DFT results

rock-salt magnesium oxide, magnesium–oxygen divacancy (V_Mg–V_O), charge -1, spin 1/2, about C4v symmetry, nucleus: Mg with 5 O at 2.02 to 2.14 Å, 3.12 Å from the atom with the most spin, mean of 4 alike / PBEsol on HSE06 geometries / CQ(²⁵Mg) 7.37 MHz / atomic spin population (Voronoi partitioning) 0.136 electrons
(31-42) twin boundary of WC (WC structure) / DFT (PBEsol) (remark: not checked against measurements) / grain boundary energy 3.833 J/m²
amorphous In-Ga-Zn-O (In:Ga:Zn = 4:1:1), Zn atom (bonded to 4 O at 1.89 to 2.09 Å), defect-free, quenched sample 4 / r2SCAN meta-GGA (remark: such values missed their lab check; a learned potential made the glass; the sign means little, as η is near 1) / ⁶⁷Zn quadrupole coupling C_Q (eQV_zz/h) -22.5 MHz / electric-field-gradient (EFG) asymmetry η 0.96
rearranged model of amorphous InGaZnO4 with OH termination in which fluorine replaces 0.9 OH groups per square nanometer, reaction OH(surface) + HF(g) → F(surface) + H2O(g), 1.16 nm² cell / RPBE//r²SCAN+rVV10 (remark: not checked against measurements; one patch of a glass that a learned potential made) / mean reaction energy between zero coverage and this coverage -0.48 eV
the gas-phase dissociative ionization e⁻ + CH2ClBr → CH2Cl⁺ + Br + 2 e⁻ / ωB97M-V//ωB97X-D3(BJ) / thermodynamic energy threshold E_thr at 0 K 11.32 eV
BN in F-43m, Cu at the B position, [defect] = 1×10²⁰ cm⁻³, q = -2, ignoring scattering from mobile carriers / HSE06 (partly with r²SCAN force constants) + T-matrix and Boltzmann transport (remark: the same calculation in r2SCAN missed its lab check on dopants that give free carriers; from a small supercell, whose images affect the defect strongly) / mean rate of pure mass-difference scattering of phonons by defects at 3 THz 0.46 ns⁻¹ / mean rate of pure mass-difference scattering of phonons by defects at 4 THz 1.8 ns⁻¹ / mean rate of pure mass-difference scattering of phonons by defects at 6 THz 18 ns⁻¹ / mean rate of pure mass-difference scattering of phonons by defects at 8 THz 210 ns⁻¹ / mean rate of pure mass-difference scattering of phonons by defects at 12 THz 140 ns⁻¹ / mean rate of pure mass-difference scattering of phonons by defects at 16 THz 68 ns⁻¹
diamond cubic silicon in No. 227, aluminum-platinum pair (Al_Si–Pt_Si), charge -1 / r2SCAN meta-GGA (remark: such values missed their lab check; the ground state's spin is unsure; one k-point can split like atoms by about 0.3 eV; the frozen core may make Si's shifts 10 to 20% too large) / initial-state Si 2p BE shift vs. pristine bulk (one atom, 3.9 Å from defect center) -0.18 eV / initial-state Si 2p BE shift vs. the perfect crystal (avg. of 2 atoms, 4.0 Å from defect center) -0.39 eV / initial-state ΔEB(Si 2p) w.r.t. perfect crystal (avg. of 2 atoms at r = 4.1 Å from defect center, lower-valued of 2 site types at this r) -0.40 eV / initial-state ΔEB(Si 2p) w.r.t. perfect crystal (avg. of 2 atoms at r = 4.1 Å from defect center, higher-valued of 2 site types at this r) -0.33 eV / initial-state Si 2p core-level binding-energy shift relative to the perfect crystal (single atom 4.6 Å from the defect center, lower value of the 2 inequivalent sites at that distance) -0.29 eV / initial-state ΔEB(Si 2p) w.r.t. perfect crystal (avg. of 2 atoms at r = 4.6 Å from defect center, higher-valued of 2 site types at this r) -0.19 eV
H-covered Si(001)-2×1, reaction SnH4(g) + H* → SnH3* + H2(g) (exchange with a surface group; the two bonds swap partners) at a surface Ge atom next to Si, 2.36 nm² cell / ωB97M-V//r²SCAN+rVV10 with a CCSD(T) cluster correction (remark: not checked against measurements) / forward reaction barrier from the adsorbed state 2.19 eV / TS energy vs. separated reactants 1.88 eV / ΔE‡_rev (adsorbed products) 2.64 eV / Ea,overall incl. desorption (largest energy increase from any state to a later one) 2.19 eV
Rh3 cluster on a (101)-oriented α-cristobalite SiO2 substrate with an areal density of 4.9 Si-CH3/nm², unreacted with the surface / rev-vdW-DF2 (remark: the same calculation in r2SCAN+rVV10 missed its lab check; rests on an intact structure that is metastable against reacting with the surface) / energy of the heaped or upright form less the flat-lying form -0.53 eV
e⁻ + Al2Cl6 → [AlCl3]⁻ + AlCl3 (DEA, gas phase) / CCSD(T)//ωB97X-D3(BJ) (remark: not checked against measurements) / thermodynamic energy threshold E_thr at 0 K -0.01 eV
clean Ge(001)-(2×1) surface, band of the scissor of SiH2 bonded to Ge and Si (mixed with the antisymmetric deformation of SiH3 bonded to Si; one mode per cell) at the reacting site after the step Si2H6(g) → Si2H5* + H* (at neighbouring atoms of two dimers in one row (bare Ge and bare Ge)), 2.6 nm² cell / DFT (PBEsol) (remark: not checked against measurements; the product may have lower forms) / absolute IR intensity A per cell (E-field perpendicular to the surface) 1.0 km/mol
TiTaN2 in No. 141, cobalt replacing nitrogen (Co_N), an ordered alloy / RPBE on r²SCAN geometries (remark: not checked against measurements) / E_sol(Co) vs. bulk Co and N2 3.95 eV
the reactant complex of the gas-phase abstraction RuOF4 + H → RuOF3 + HF, doublet / ωB97X-D3(BJ) / molar entropy at 298 K and 1 bar referenced to the isolated reactants -43.1 J/(mol K) / Σq_Hirshfeld (atoms of reactant 1) -0.01 e / spin density summed over the first reactant's atoms 0.01
amorphous In-Ga-Zn oxide (In:Ga:Zn = 3:1:1), O atom (bonded to 3 In and 1 Ga; to 2 In and 1 Ga without the defect; 3.89 Å from the defect) at an O vacancy (charge +2; the missing O was bonded to 2 In and 2 Zn; nearest metals Zn at 2.2 Å, Zn at 2.7 Å, In at 2.9 Å, Ga at 3.1 Å and Ga at 3.1 Å) / r2SCAN meta-GGA (remark: such values missed their lab check; a learned potential made the glass) / ¹⁷O quadrupole coupling C_Q (eQV_zz/h) 3.02 MHz / electric-field-gradient (EFG) asymmetry η 0.80
gaseous TaCl3(OiPr), name: trichloro(isopropoxo)tantalum / ωB97M-V//ωB97X-D3(BJ) (remark: spin-contaminated) / ΔE_relax (anion, neutral geometry → anion geometry) -0.72 eV
hexagonal ZnO (P63mc) with In substituting for 6.25% of the Zn atoms (2.6×10²¹ cm⁻³), periodic array of neutral dopants, at the undoped r2SCAN lattice, no spin-orbit coupling / HSE06 on r²SCAN geometries (remark: this method missed its lab check) / c-axis optical effective mass of the undoped host at the same electron density in the rigid-band approximation 0.538 m₀ / free-carrier optical mass for light polarized perpendicular to c (rigid-band host, equal electron concentration) 0.557 m₀